As substituting for S in a sheet of TlGaSSe (11.1% As) was studied in LDA, where its computed widest band gap in the vicinity of the Fermi level equals 0.571 eV and its computed E<sub>gap</sub> (HOMO-LUMO) equals 0.000 eV.
Within r²SCAN, a neutral Cd vacancy (site 2 of 5) in Cd5STe4 [Cm] (30-atom cell) is found to have a mean outward displacement of first-shell atoms from the defect site of 0.112 angstrom and a largest displacement of a host atom of 0.307 angstrom.
Neutral v<sub>O</sub> in zincblende magnesium oxide (32-atom cell) was studied in r²SCAN, where its computed widest band gap in the vicinity of the Fermi level equals 2.662 eV and its computed E<sub>gap</sub> (HOMO-LUMO) equals 2.662 eV. As measured, undoped MgO (phase not stated) has a band gap of 7.8 eV (bulk value, approximate).
Within GGA-PBE, the (11-20) surface plane of rhombohedral RuCuAl<sub>4</sub> [R-3m, #166] (6.1 Å film) is found to have a vacuum work function of 4.48 eV.
The (001) surface plane of tetragonal Li<sub>4</sub>NH (lithium nitride hydride) [I4<sub>1</sub>/a, #88] (7.4 Å film) was studied in r²SCAN (remark: doubtful), where its shortest interatomic contact equals 1.845 angstrom.
A neutral H interstitial in Ge2SiN4 [Cc] (28-atom cell, from the pure elements) was studied in r²SCAN+rVV10 (remark: doubtful: it includes the strain energy of another functional's geometry), where its energy of formation equals 2.47 eV.
Neutral v<sub>Ti</sub> in cubic ordered Zr<sub>0.25</sub>Ti<sub>0.75</sub>N [Pm-3m, #221] (32-atom cell, from the pure elements) was studied in GGA-PBE (remark: doubtful: it includes the strain energy of another functional's geometry), where its energy of formation equals 2.94 eV.
The (010) surface plane of monoclinic PtPdGeSi [P2<sub>1</sub>/m, #11] (7.2 Å film) was studied in GGA-PBEsol, where its vacuum work function equals 4.77 eV.
Within GGA-PBEsol, the (101) surface plane of tetragonal InTe (indium monotelluride) [I4/mcm, #140] (5.4 Å film) is found to have a CBM depth below vacuum of 4.12 eV.
The (11-20) surface plane of trigonal CuZnSSe [P3m1, #156] (7.6 Å film) was studied in PBE+D4 (remark: doubtful: it includes the strain energy of another functional's geometry), where its specific surface energy equals 0.63 J/m2.
Within r²SCAN, the (11-20) surface of K2HCl [R-3m] (4.3 Å film) is found to have a CBM depth below vacuum of 0.48 eV.
hexagonal LaSc<sub>7</sub> [P-6m2, #187] was studied in vdW-DF-C09 (remark: doubtful: it includes the strain energy of another functional's geometry), where its formation enthalpy equals 0.06 eV atom⁻¹.
Within r²SCAN, the (100) surface plane of monoclinic AgIn [C2/m, #12] (14.3 Å film) is found to have an average DOS within approximately ±0.2 eV of the Fermi level of 0.301 states/eV per atom.
The (110) surface plane of orthorhombic NaNO<sub>2</sub> (sodium nitrite) [Imm2, #44] (12.1 Å film) was studied in MACE-MPA-0 (machine-learned potential), where its specific surface energy equals 0.19 J/m2.
Within PBE+D3(BJ), an ultrathin sheet of trigonal AsSbCl3I3 [P3, No. 143] (1 layer) (remark: doubtful) is found to have a CBM depth below vacuum of 4.19 eV.
Within LDA, neutral v<sub>Cs</sub> in rhombohedral CsCaH<sub>3</sub> (cesium calcium hydride) [R-3m, #166] (under -1% of biaxial strain in the (111) plane (on the ordered crystal's own axes), 45-atom cell) is found to have a mean outward displacement of first-shell atoms from the defect site of 0.159 angstrom and a largest displacement of a host atom of 0.174 angstrom.
Within GGA-PBE, the (010) surface plane of orthorhombic LuRuB<sub>4</sub> [Pbam, #55] (11.4 Å film) is found to have a specific surface energy of 2.90 J/m2.
Within GGA-PBEsol, Al5P3Sb2 [I-4m2] (remark: doubtful) is found to have a total (electronic + ionic) dielectric constant of 12.1.
The (11-20) surface of GaAl2As3 [P3m1] (6.0 Å film) was studied in PBE0@PBE, where its computed VBM–CBM gap equals 1.65 eV.
The (110) surface plane of tetragonal Ca<sub>3</sub>BN<sub>3</sub> [P4/mmm, #123] (7.5 Å film) was studied in SevenNet-0+D3(BJ) (machine-learned potential), where its specific surface energy equals 0.77 J/m2.
Within GGA-PBEsol, an atomically thin sheet of Cd<sub>2</sub>AsPO<sub>6</sub> is found to have a ⟨d<sub>NN</sub>⟩ of 1.782 angstrom, a vertical distance between the top and bottom atoms of 2.866 angstrom, an a-axis length of 5.371 angstrom, a mean separation ⟨d⟩ between phosphorus and its 3 closest neighbors of 1.555 angstrom and a mean separation ⟨d⟩ between arsenic and its 3 closest neighbors of 1.740 angstrom.
Within r²SCAN, the (001) surface of rock-salt ZrC [Fm-3m] (7.0 Å film) is found to have an average DOS within approximately ±0.2 eV of the Fermi level of 0.161 states/eV per atom.
Within LDA, As<sub>O</sub> in O3-sodium ferrite (1 in 14) (remark: not the ground state) is found to have an average DOS within approximately ±0.4 eV of the Fermi level of 0.365 states/eV per atom, a near-E<sub>F</sub> spin polarization of -60.72 %, a total spin magnetic moment of the cell of 30 μ_B and a largest atomic spin magnetic moment of 4.047 μ_B.
Within GGA-PBEsol, the (110) surface plane of tetragonal Fe<sub>2</sub>CoNi [P4/mmm, #123] (8.1 Å film) is found to have a specific surface energy of 2.23 J/m2.